Simulation summary

transition-state theory with Eckart tunneling on r2SCAN-D4//ωB97X-D3(BJ) predicts that the homogeneous gas-phase silylation step BCl3 + SiH4 → BCl2SiH3 + HCl (remark: not checked against measurements) has a log₁₀ of the rate coefficient in cm³ molecule⁻¹ s⁻¹ at 100 °C in the high-pressure limit of -35.3, a log₁₀ of the rate coefficient in cm³ molecule⁻¹ s⁻¹ at 200 °C in the high-pressure limit of -30.5, a log₁₀ of the rate coefficient in cm³ molecule⁻¹ s⁻¹ at 300 °C in the high-pressure limit of -27.2 and a log₁₀ of the rate coefficient in cm³ molecule⁻¹ s⁻¹ at 400 °C in the high-pressure limit of -24.9.

transition-state theory with Eckart tunneling on r2SCAN-D4//ωB97X-D3(BJ) predicts that the gas-phase reaction SiCl(CH3)3 + CH3OH → SiCl(CH3)2(OCH3) + CH4 (remark: the same calculation in ωB97M-V missed its lab check on rates) has a log₁₀ of the rate coefficient in cm³ molecule⁻¹ s⁻¹ at 100 °C in the high-pressure limit of -34.8, a log₁₀ of the rate coefficient in cm³ molecule⁻¹ s⁻¹ at 200 °C in the high-pressure limit of -30.6, a log₁₀ of the rate coefficient in cm³ molecule⁻¹ s⁻¹ at 300 °C in the high-pressure limit of -27.7 and a log₁₀ of the rate coefficient in cm³ molecule⁻¹ s⁻¹ at 400 °C in the high-pressure limit of -25.7.

transition-state theory with Eckart tunneling on ωB97M-V//ωB97X-D3(BJ) predicts that the homogeneous gas reaction in which Rh(CH2CHCH2)3 and SiH2I2 swap ligands to yield Rh(CH2CHCH2)2I and SiH2ICH2CHCH2 (remark: not checked against measurements) has a log₁₀ of the rate coefficient in cm³ molecule⁻¹ s⁻¹ at 100 °C in the high-pressure limit of -19.2, a log₁₀ of the rate coefficient in cm³ molecule⁻¹ s⁻¹ at 200 °C in the high-pressure limit of -18.6, a log₁₀ of the rate coefficient in cm³ molecule⁻¹ s⁻¹ at 300 °C in the high-pressure limit of -18.1 and a log₁₀ of the rate coefficient in cm³ molecule⁻¹ s⁻¹ at 400 °C in the high-pressure limit of -17.8.

transition-state theory with Eckart tunneling on ωB97M-V//ωB97X-D3(BJ) predicts that the homogeneous gas-phase silylation step RhCl(CO)2 + Si2Cl6 → Rh(SiCl3)(CO)2 + SiCl4 (remark: not checked against measurements; overstated, as the saddle lies below the reactants) has a log₁₀ of the rate coefficient in cm³ molecule⁻¹ s⁻¹ at 100 °C in the high-pressure limit of -14.6, a log₁₀ of the rate coefficient in cm³ molecule⁻¹ s⁻¹ at 200 °C in the high-pressure limit of -14.9, a log₁₀ of the rate coefficient in cm³ molecule⁻¹ s⁻¹ at 300 °C in the high-pressure limit of -15.1 and a log₁₀ of the rate coefficient in cm³ molecule⁻¹ s⁻¹ at 400 °C in the high-pressure limit of -15.2.

transition-state theory with Eckart tunneling on r2SCAN-D4//ωB97X-D3(BJ) predicts that the gas-phase addition MoO2F2 + H2 → Mo(OH)2F2 (remark: not checked against measurements; needs a change of spin, so may be far slower; may be far slower at low pressure; a path in another spin may be far faster) has a log10 k_HPL (singlet pathway, T = 100 °C, k in cm³/molecule/s) of -38.0, a log10 k_HPL (singlet pathway, T = 200 °C, k in cm³/molecule/s) of -33.1, a log10 k_HPL (singlet pathway, T = 300 °C, k in cm³/molecule/s) of -29.6 and a log10 k_HPL (singlet pathway, T = 400 °C, k in cm³/molecule/s) of -27.2.

transition-state theory with Eckart tunneling on PBE0-D3(BJ)//ωB97X-D3(BJ) gives the gas-phase protolysis Pt(MeCp)(CH3)3 + HN(CH3)2 → Pt(N(CH3)2)(MeCp)(CH3)2 + CH4 (remark: the same calculation in ωB97M-V missed its lab check on rates) a log₁₀ of the rate coefficient in cm³ molecule⁻¹ s⁻¹ at 100 °C in the high-pressure limit of -38.3, a log₁₀ of the rate coefficient in cm³ molecule⁻¹ s⁻¹ at 200 °C in the high-pressure limit of -33.6, a log₁₀ of the rate coefficient in cm³ molecule⁻¹ s⁻¹ at 300 °C in the high-pressure limit of -30.4 and a log₁₀ of the rate coefficient in cm³ molecule⁻¹ s⁻¹ at 400 °C in the high-pressure limit of -28.1.

transition-state theory with Eckart tunneling on r2SCAN-D4//ωB97X-D3(BJ) gives the gas-phase reaction SiBr4 + N2H4 → SiBr3NHNH2 + HBr (remark: the same calculation in ωB97M-V missed its lab check on rates) a log₁₀ of the rate coefficient in cm³ molecule⁻¹ s⁻¹ at 100 °C in the high-pressure limit of -18.6, a log₁₀ of the rate coefficient in cm³ molecule⁻¹ s⁻¹ at 200 °C in the high-pressure limit of -17.7, a log₁₀ of the rate coefficient in cm³ molecule⁻¹ s⁻¹ at 300 °C in the high-pressure limit of -17.1 and a log₁₀ of the rate coefficient in cm³ molecule⁻¹ s⁻¹ at 400 °C in the high-pressure limit of -16.6.

transition-state theory with Eckart tunneling on PBE0-D3(BJ)//ωB97X-D3(BJ) gives the gas-phase protolysis Ir(EtCp)(cod) + N2H4 → Ir(NH2NH)(cod) + EtCpH (EtCpH: 1-ethylcyclopentadiene, cod: 1,5-cyclooctadiene) (remark: the same calculation in ωB97M-V missed its lab check on rates) a log₁₀ of the rate coefficient in cm³ molecule⁻¹ s⁻¹ at 100 °C in the high-pressure limit of -31.4, a log₁₀ of the rate coefficient in cm³ molecule⁻¹ s⁻¹ at 200 °C in the high-pressure limit of -27.9, a log₁₀ of the rate coefficient in cm³ molecule⁻¹ s⁻¹ at 300 °C in the high-pressure limit of -25.6 and a log₁₀ of the rate coefficient in cm³ molecule⁻¹ s⁻¹ at 400 °C in the high-pressure limit of -23.9.

transition-state theory with Eckart tunneling on r2SCAN-D4//ωB97X-D3(BJ) predicts that the gas-phase reaction HfCpCl3 + Si(OH)2(OSiH3)2 → Hf(OSi(OH)(OSiH3)2)Cl3 + CpH (second reactant: a molecular model of a geminal silanol; surface modeled: silica) (remark: not checked against measurements; another of the model's groups binds in the highest saddle, which may lie too low; part of the path wasn't followed, so the barrier may be higher) has a log₁₀ of the rate coefficient in cm³ molecule⁻¹ s⁻¹ at 100 °C in the high-pressure limit of -21.8, a log₁₀ of the rate coefficient in cm³ molecule⁻¹ s⁻¹ at 200 °C in the high-pressure limit of -21.0, a log₁₀ of the rate coefficient in cm³ molecule⁻¹ s⁻¹ at 300 °C in the high-pressure limit of -20.5 and a log₁₀ of the rate coefficient in cm³ molecule⁻¹ s⁻¹ at 400 °C in the high-pressure limit of -20.1.

transition-state theory with Eckart tunneling on ωB97M-V//ωB97X-D3(BJ) gives the gas-phase reaction Al(CH3CH(CH3)O)(CH3)2 + SiH3NHSiH3 → Al(N(SiH3)2)(CH3)2 + CH3CH(CH3)OH (second reactant: a molecular model of an imide bridge; surface modeled: silicon nitride) (remark: not checked against measurements; overstated, as the saddle lies below the reactants) a log₁₀ of the rate coefficient in cm³ molecule⁻¹ s⁻¹ at 100 °C in the high-pressure limit of -14.5, a log₁₀ of the rate coefficient in cm³ molecule⁻¹ s⁻¹ at 200 °C in the high-pressure limit of -14.2, a log₁₀ of the rate coefficient in cm³ molecule⁻¹ s⁻¹ at 300 °C in the high-pressure limit of -14.5 and a log₁₀ of the rate coefficient in cm³ molecule⁻¹ s⁻¹ at 400 °C in the high-pressure limit of -14.7.

transition-state theory with Eckart tunneling on r2SCAN-D4//ωB97X-D3(BJ) predicts that the gas-phase abstraction Pt(MeCp)(CH3)3 + NH2 → Pt(cyclo[C(CH2)CHCHCHCH])(CH3)3 + NH3 (remark: not checked against measurements) has a log₁₀ of the rate coefficient in cm³ molecule⁻¹ s⁻¹ at 100 °C in the high-pressure limit of -13.7, a log₁₀ of the rate coefficient in cm³ molecule⁻¹ s⁻¹ at 200 °C in the high-pressure limit of -13.7, a log₁₀ of the rate coefficient in cm³ molecule⁻¹ s⁻¹ at 300 °C in the high-pressure limit of -13.6 and a log₁₀ of the rate coefficient in cm³ molecule⁻¹ s⁻¹ at 400 °C in the high-pressure limit of -13.6.

transition-state theory with Eckart tunneling on r2SCAN-D4//ωB97X-D3(BJ) gives the gas-phase reaction Zr(N(CH3)2)4 + SiH3NHSiH3 → Zr(N(SiH3)2)(N(CH3)2)3 + HN(CH3)2 (second reactant: a molecular model of an imide bridge; surface modeled: silicon nitride) (remark: not checked against measurements; overstated, as the saddle lies below the reactants) a log₁₀ of the rate coefficient in cm³ molecule⁻¹ s⁻¹ at 100 °C in the high-pressure limit of -15.7, a log₁₀ of the rate coefficient in cm³ molecule⁻¹ s⁻¹ at 200 °C in the high-pressure limit of -15.8, a log₁₀ of the rate coefficient in cm³ molecule⁻¹ s⁻¹ at 300 °C in the high-pressure limit of -15.8 and a log₁₀ of the rate coefficient in cm³ molecule⁻¹ s⁻¹ at 400 °C in the high-pressure limit of -15.7.

transition-state theory with Eckart tunneling on PW6B95-D3(BJ)//ωB97X-D3(BJ) predicts that the bimolecular gas-phase insertion step SiCl2 + SiH2I2 → SiH2ISiCl2I (remark: the same calculation in ωB97M-V missed its lab check on rates; may be far slower at low pressure) has a log₁₀ of the rate coefficient in cm³ molecule⁻¹ s⁻¹ at 100 °C in the high-pressure limit of -17.9, a log₁₀ of the rate coefficient in cm³ molecule⁻¹ s⁻¹ at 200 °C in the high-pressure limit of -17.3, a log₁₀ of the rate coefficient in cm³ molecule⁻¹ s⁻¹ at 300 °C in the high-pressure limit of -16.9 and a log₁₀ of the rate coefficient in cm³ molecule⁻¹ s⁻¹ at 400 °C in the high-pressure limit of -16.6.

transition-state theory with Eckart tunneling on CCSD(T)//ωB97X-D3(BJ) gives the gas-phase silylation InCp + SiH4 → In(SiH3) + CpH (remark: not checked against measurements; its basis overbinds saddles with such heavy atoms, so the barrier is probably too low) a log₁₀ of the rate coefficient in cm³ molecule⁻¹ s⁻¹ at 100 °C in the high-pressure limit of -41.5, a log₁₀ of the rate coefficient in cm³ molecule⁻¹ s⁻¹ at 200 °C in the high-pressure limit of -35.3, a log₁₀ of the rate coefficient in cm³ molecule⁻¹ s⁻¹ at 300 °C in the high-pressure limit of -31.2 and a log₁₀ of the rate coefficient in cm³ molecule⁻¹ s⁻¹ at 400 °C in the high-pressure limit of -28.3.

transition-state theory with Eckart tunneling on PW6B95-D3(BJ)//ωB97X-D3(BJ) gives the gas-phase reaction Mo(MeCp)(CO)2(NO) + Si(OH)4 → Mo(OSi(OH)3)(CO)2(NO) + MeCpH (second reactant: a molecular model of a silanol, in a model with no Si-H; surface modeled: silica; MeCpH: 1-methylcyclopentadiene) (remark: not checked against measurements; another of the model's groups binds in the highest saddle, which may lie too low; part of the path wasn't followed, so the barrier may be higher) a log₁₀ of the rate coefficient in cm³ molecule⁻¹ s⁻¹ at 100 °C in the high-pressure limit of -32.1, a log₁₀ of the rate coefficient in cm³ molecule⁻¹ s⁻¹ at 200 °C in the high-pressure limit of -28.8, a log₁₀ of the rate coefficient in cm³ molecule⁻¹ s⁻¹ at 300 °C in the high-pressure limit of -26.6 and a log₁₀ of the rate coefficient in cm³ molecule⁻¹ s⁻¹ at 400 °C in the high-pressure limit of -25.0.

transition-state theory with Eckart tunneling on r2SCAN-D4//ωB97X-D3(BJ) gives the gas-phase abstraction MoO2Br2 + H → MoO2Br + HBr (remark: not checked against measurements; a far lower saddle may exist; another path may be far faster) a log₁₀ of the rate coefficient in cm³ molecule⁻¹ s⁻¹ at 100 °C in the high-pressure limit of -12.5, a log₁₀ of the rate coefficient in cm³ molecule⁻¹ s⁻¹ at 200 °C in the high-pressure limit of -12.1, a log₁₀ of the rate coefficient in cm³ molecule⁻¹ s⁻¹ at 300 °C in the high-pressure limit of -11.8 and a log₁₀ of the rate coefficient in cm³ molecule⁻¹ s⁻¹ at 400 °C in the high-pressure limit of -11.6.

transition-state theory with Eckart tunneling on PW6B95-D3(BJ)//ωB97X-D3(BJ) predicts that the gas-phase oxidative addition Ru(dmbd)(CO)2 + H2O → RuH(dmbd)(OH)(CO)2 (dmbd: 2,3-dimethylbutadiene) (remark: the same calculation in ωB97M-V missed its lab check on rates; part of the path wasn't followed, so the barrier may be higher; may be far slower at low pressure) has a log₁₀ of the rate coefficient in cm³ molecule⁻¹ s⁻¹ at 100 °C in the high-pressure limit of -28.5, a log₁₀ of the rate coefficient in cm³ molecule⁻¹ s⁻¹ at 200 °C in the high-pressure limit of -25.4, a log₁₀ of the rate coefficient in cm³ molecule⁻¹ s⁻¹ at 300 °C in the high-pressure limit of -23.3 and a log₁₀ of the rate coefficient in cm³ molecule⁻¹ s⁻¹ at 400 °C in the high-pressure limit of -21.8.

transition-state theory with Eckart tunneling on r2SCAN-D4//ωB97X-D3(BJ) gives the gas-phase insertion SiH3CH3 + SiH2 → CH3SiH2SiH3 (remark: the same calculation in ωB97M-V missed its lab check on rates; in ωB97M-V at 300 °C it's limited by collisions, so only an upper bound; overstated, as the saddle lies below the reactants; may be far slower at low pressure) a log₁₀ of the rate coefficient in cm³ molecule⁻¹ s⁻¹ at 100 °C in the high-pressure limit of -9.3, a log₁₀ of the rate coefficient in cm³ molecule⁻¹ s⁻¹ at 200 °C in the high-pressure limit of -9.2, a log₁₀ of the rate coefficient in cm³ molecule⁻¹ s⁻¹ at 300 °C in the high-pressure limit of -9.2 and a log₁₀ of the rate coefficient in cm³ molecule⁻¹ s⁻¹ at 400 °C in the high-pressure limit of -9.2.

transition-state theory with Eckart tunneling on PBE0-D3(BJ)//ωB97X-D3(BJ) predicts that the homogeneous gas reaction in which TiCl4 and Si2H6 swap ligands to yield TiHCl3 and SiH3SiH2Cl (remark: not checked against measurements) has a log₁₀ of the rate coefficient in cm³ molecule⁻¹ s⁻¹ at 100 °C in the high-pressure limit of -28.7, a log₁₀ of the rate coefficient in cm³ molecule⁻¹ s⁻¹ at 200 °C in the high-pressure limit of -25.5, a log₁₀ of the rate coefficient in cm³ molecule⁻¹ s⁻¹ at 300 °C in the high-pressure limit of -23.3 and a log₁₀ of the rate coefficient in cm³ molecule⁻¹ s⁻¹ at 400 °C in the high-pressure limit of -21.8.

transition-state theory with Eckart tunneling on PBE0-D3(BJ)//ωB97X-D3(BJ) gives the oxidative addition PtCl2(CO)(g) + NH3(g) → PtH(NH2)Cl2(CO)(g) (remark: the same calculation in ωB97M-V missed its lab check on rates; may be far slower at low pressure; the pair may be trapped as a complex) a log₁₀ of the rate coefficient in cm³ molecule⁻¹ s⁻¹ at 100 °C in the high-pressure limit of -20.1, a log₁₀ of the rate coefficient in cm³ molecule⁻¹ s⁻¹ at 200 °C in the high-pressure limit of -18.7, a log₁₀ of the rate coefficient in cm³ molecule⁻¹ s⁻¹ at 300 °C in the high-pressure limit of -17.8 and a log₁₀ of the rate coefficient in cm³ molecule⁻¹ s⁻¹ at 400 °C in the high-pressure limit of -17.1.

transition-state theory with Eckart tunneling on r2SCAN-D4//ωB97X-D3(BJ) predicts that the gas-phase reaction Hf(CH3)2Cp2 + SiF(OSiH3)3 → Hf(CH3)Cp2F + Si(CH3)(OSiH3)3 (second reactant: a molecular model of a fluoride; surface modeled: silica) (remark: not checked against measurements) has a log₁₀ of the rate coefficient in cm³ molecule⁻¹ s⁻¹ at 100 °C in the high-pressure limit of -29.4, a log₁₀ of the rate coefficient in cm³ molecule⁻¹ s⁻¹ at 200 °C in the high-pressure limit of -26.8, a log₁₀ of the rate coefficient in cm³ molecule⁻¹ s⁻¹ at 300 °C in the high-pressure limit of -25.2 and a log₁₀ of the rate coefficient in cm³ molecule⁻¹ s⁻¹ at 400 °C in the high-pressure limit of -23.9.

transition-state theory with Eckart tunneling on ωB97M-V//ωB97X-D3(BJ) predicts that the gas-phase reaction MoOCl4 + SiF(OSiH3)3 → Mo(OSi(OSiH3)3)Cl4F (second reactant: a molecular model of a fluoride; surface modeled: silica) (remark: not checked against measurements) has a log₁₀ of the rate coefficient in cm³ molecule⁻¹ s⁻¹ at 100 °C in the high-pressure limit of -34.8, a log₁₀ of the rate coefficient in cm³ molecule⁻¹ s⁻¹ at 200 °C in the high-pressure limit of -30.9, a log₁₀ of the rate coefficient in cm³ molecule⁻¹ s⁻¹ at 300 °C in the high-pressure limit of -28.4 and a log₁₀ of the rate coefficient in cm³ molecule⁻¹ s⁻¹ at 400 °C in the high-pressure limit of -26.6.

transition-state theory with Eckart tunneling on PBE0-D3(BJ)//ωB97X-D3(BJ) predicts that the vapor-phase conversion of AlH(CH3)2 and OH into Al(CH3)2 and H2O by an abstraction mechanism (remark: in ωB97M-V at 300 °C it's limited by collisions, so only an upper bound; overstated, as the saddle lies below the reactants) has a log₁₀ of the rate coefficient in cm³ molecule⁻¹ s⁻¹ at 100 °C in the high-pressure limit of -9.2, a log₁₀ of the rate coefficient in cm³ molecule⁻¹ s⁻¹ at 200 °C in the high-pressure limit of -9.2, a log₁₀ of the rate coefficient in cm³ molecule⁻¹ s⁻¹ at 300 °C in the high-pressure limit of -9.1 and a log₁₀ of the rate coefficient in cm³ molecule⁻¹ s⁻¹ at 400 °C in the high-pressure limit of -9.1.

transition-state theory with Eckart tunneling on r2SCAN-D4//ωB97X-D3(BJ) gives the gas-phase reaction RhCl(CO)2 + N2H4 → Rh(NH2NH)(CO)2 + HCl (remark: the same calculation in ωB97M-V missed its lab check on rates; overstated, as the saddle lies below the reactants; the pair may be trapped as a complex) a log₁₀ of the rate coefficient in cm³ molecule⁻¹ s⁻¹ at 100 °C in the high-pressure limit of -9.4, a log₁₀ of the rate coefficient in cm³ molecule⁻¹ s⁻¹ at 200 °C in the high-pressure limit of -9.6, a log₁₀ of the rate coefficient in cm³ molecule⁻¹ s⁻¹ at 300 °C in the high-pressure limit of -10.3 and a log₁₀ of the rate coefficient in cm³ molecule⁻¹ s⁻¹ at 400 °C in the high-pressure limit of -11.0.

transition-state theory with Eckart tunneling on PBE0-D3(BJ)//ωB97X-D3(BJ) predicts that the gas-phase protolysis Pt(MeCp)(CH3)3 + N2H4 → Pt(NH2NH)(CH3)3 + MeCpH (MeCpH: 1-methylcyclopentadiene) (remark: the same calculation in ωB97M-V missed its lab check on rates) has a log₁₀ of the rate coefficient in cm³ molecule⁻¹ s⁻¹ at 100 °C in the high-pressure limit of -29.2, a log₁₀ of the rate coefficient in cm³ molecule⁻¹ s⁻¹ at 200 °C in the high-pressure limit of -26.2, a log₁₀ of the rate coefficient in cm³ molecule⁻¹ s⁻¹ at 300 °C in the high-pressure limit of -24.3 and a log₁₀ of the rate coefficient in cm³ molecule⁻¹ s⁻¹ at 400 °C in the high-pressure limit of -22.9.

transition-state theory with Eckart tunneling on PBE0-D3(BJ)//ωB97X-D3(BJ) gives the gas-phase reaction RuCp2 + Si(OH)3(Si(OH)3) → Ru(Si(OH)3)Cp + Si(OH)3(cyclo[CHCHCHCHCH]) (second reactant: a molecular model of an oxygen vacancy, which is an Si-Si bond; surface modeled: silica) (remark: not checked against measurements; in ωB97M-V at 300 °C it's limited by the products' separation, so only an upper bound; the new group bends back onto the metal, which a surface may not allow) a log₁₀ of the rate coefficient in cm³ molecule⁻¹ s⁻¹ at 100 °C in the high-pressure limit of -47.1, a log₁₀ of the rate coefficient in cm³ molecule⁻¹ s⁻¹ at 200 °C in the high-pressure limit of -38.7, a log₁₀ of the rate coefficient in cm³ molecule⁻¹ s⁻¹ at 300 °C in the high-pressure limit of -33.2 and a log₁₀ of the rate coefficient in cm³ molecule⁻¹ s⁻¹ at 400 °C in the high-pressure limit of -29.4.

transition-state theory with Eckart tunneling on PBE0-D3(BJ)//ωB97X-D3(BJ) gives the gas-phase reaction HN(CH3)2 + SiH(OSiH3)3 → H2 + Si(OSiH3)3(N(CH3)2) (second reactant: a molecular model of a hydride; surface modeled: silica) (remark: not checked against measurements) a log₁₀ of the rate coefficient in cm³ molecule⁻¹ s⁻¹ at 100 °C in the high-pressure limit of -29.2, a log₁₀ of the rate coefficient in cm³ molecule⁻¹ s⁻¹ at 200 °C in the high-pressure limit of -26.3, a log₁₀ of the rate coefficient in cm³ molecule⁻¹ s⁻¹ at 300 °C in the high-pressure limit of -24.4 and a log₁₀ of the rate coefficient in cm³ molecule⁻¹ s⁻¹ at 400 °C in the high-pressure limit of -23.0.

transition-state theory with Eckart tunneling on PW6B95-D3(BJ)//ωB97X-D3(BJ) predicts that the gas-phase reaction WCl5 + Si(OH)2(OSiH3)2 → W(OSi(OH)(OSiH3)2)Cl4 + HCl (second reactant: a molecular model of a geminal silanol; surface modeled: silica) (remark: not checked against measurements; overstated, as the saddle lies below the reactants; strong spin-orbit coupling is left out) has a log₁₀ of the rate coefficient in cm³ molecule⁻¹ s⁻¹ at 100 °C in the high-pressure limit of -14.5, a log₁₀ of the rate coefficient in cm³ molecule⁻¹ s⁻¹ at 200 °C in the high-pressure limit of -14.9, a log₁₀ of the rate coefficient in cm³ molecule⁻¹ s⁻¹ at 300 °C in the high-pressure limit of -15.1 and a log₁₀ of the rate coefficient in cm³ molecule⁻¹ s⁻¹ at 400 °C in the high-pressure limit of -15.3.

transition-state theory with Eckart tunneling on PW6B95-D3(BJ)//ωB97X-D3(BJ) gives the gas-phase ligand exchange Rh(CH2CHCH2)3 + BH3 → RhH(CH2CHCH2)2 + BH2CH2CHCH2 (remark: not checked against measurements; a lower saddle may exist; overstated, as the saddle lies below the reactants) a log₁₀ of the rate coefficient in cm³ molecule⁻¹ s⁻¹ at 100 °C in the high-pressure limit of -14.9, a log₁₀ of the rate coefficient in cm³ molecule⁻¹ s⁻¹ at 200 °C in the high-pressure limit of -14.7, a log₁₀ of the rate coefficient in cm³ molecule⁻¹ s⁻¹ at 300 °C in the high-pressure limit of -14.6 and a log₁₀ of the rate coefficient in cm³ molecule⁻¹ s⁻¹ at 400 °C in the high-pressure limit of -14.5.

transition-state theory with Eckart tunneling on PBE0-D3(BJ)//ωB97X-D3(BJ) gives the gas-phase protolysis BBr3 + HCl → BBr2Cl + HBr (remark: the same calculation in ωB97M-V missed its lab check on rates) a log₁₀ of the rate coefficient in cm³ molecule⁻¹ s⁻¹ at 100 °C in the high-pressure limit of -22.4, a log₁₀ of the rate coefficient in cm³ molecule⁻¹ s⁻¹ at 200 °C in the high-pressure limit of -20.4, a log₁₀ of the rate coefficient in cm³ molecule⁻¹ s⁻¹ at 300 °C in the high-pressure limit of -19.0 and a log₁₀ of the rate coefficient in cm³ molecule⁻¹ s⁻¹ at 400 °C in the high-pressure limit of -18.0.

transition-state theory with Eckart tunneling on PBE0-D3(BJ)//ωB97X-D3(BJ) predicts that the gas-phase reaction HfCpCl3 + SiH(NH2)3 → HfHCpCl2 + SiCl(NH2)3 (second reactant: a molecular model of a hydride on nitride; surface modeled: silicon nitride) (remark: not checked against measurements; another of the model's groups binds in the highest saddle, which may lie too low) has a log₁₀ of the rate coefficient in cm³ molecule⁻¹ s⁻¹ at 100 °C in the high-pressure limit of -20.2, a log₁₀ of the rate coefficient in cm³ molecule⁻¹ s⁻¹ at 200 °C in the high-pressure limit of -18.7, a log₁₀ of the rate coefficient in cm³ molecule⁻¹ s⁻¹ at 300 °C in the high-pressure limit of -18.4 and a log₁₀ of the rate coefficient in cm³ molecule⁻¹ s⁻¹ at 400 °C in the high-pressure limit of -18.2.

transition-state theory with Eckart tunneling on CCSD(T)//ωB97X-D3(BJ) predicts that the oxidative addition PtCl2(CO)(g) + SiH4(g) → PtH(SiH3)Cl2(CO)(g) (remark: the same calculation in ωB97M-V missed its lab check on rates; in ωB97M-V at 300 °C it's limited by collisions, so only an upper bound; part of the path wasn't followed, so the barrier may be higher; overstated, as the saddle lies below the reactants; may be far slower at low pressure; its basis overbinds saddles with such heavy atoms, so the barrier is probably too low) has a log₁₀ of the rate coefficient in cm³ molecule⁻¹ s⁻¹ at 100 °C in the high-pressure limit of -9.4, a log₁₀ of the rate coefficient in cm³ molecule⁻¹ s⁻¹ at 200 °C in the high-pressure limit of -9.3, a log₁₀ of the rate coefficient in cm³ molecule⁻¹ s⁻¹ at 300 °C in the high-pressure limit of -9.3 and a log₁₀ of the rate coefficient in cm³ molecule⁻¹ s⁻¹ at 400 °C in the high-pressure limit of -9.3.